DFT results

At the HSE06 level, calcite LuBO3 (R-3c) shows a computed lowest direct bandgap of 7.28 eV, a volumetric mass density of 6.83 g/cm³ and a decomposition energy (negative if stable) of 18 meV atom⁻¹. When LuBO3 (phase not stated) is measured, the density is 6.9 g/cm³.

According to HSE06, MnLaAsSe (Pmmn) has a computed lowest direct bandgap of 0.74 eV.

At the r2SCAN level, Co2Rb5S5 (P21/m) shows a computed lowest direct bandgap of 1.02 eV.

According to HSE06, Mg3PoSe2 (Cmc21) has a computed lowest direct bandgap of 2.75 eV.

At the HSE06 level, Rb2Nb3Tc3Te6 (Pm) shows a computed lowest direct bandgap of 0.87 eV.

At the HSE06 level, rubidium lead fluoride (R3c) shows a computed lowest direct bandgap of 5.65 eV.

According to r2SCAN, CoGa2Te4 (I-4) has a computed lowest direct bandgap of 0.96 eV.

According to HSE06, TaCu2KS4 (Ama2) has a computed lowest direct bandgap of 3.04 eV.

According to HSE06, copper(I) phosphate (Pmn21) has a computed lowest direct bandgap of 1.90 eV.

At the HSE06 level, Ba4LaSbTe4 (R3m) shows a computed lowest direct bandgap of 1.72 eV.

According to HSE06, Ag2ICl (R32) has a computed lowest direct bandgap of 2.77 eV.

At the LDA level, PTO (Pm-3m) shows a computed lowest direct bandgap of 1.51 eV.